1. Mo<sub>2</sub>Se<sub>3</sub>Te<sub>5</sub>W<sub>2</sub> [P3m1], neutral W-site vacancy (VW) (next to 6 Te), 36-atom cell: PBE calculated gap between filled and empty levels 0.000 eV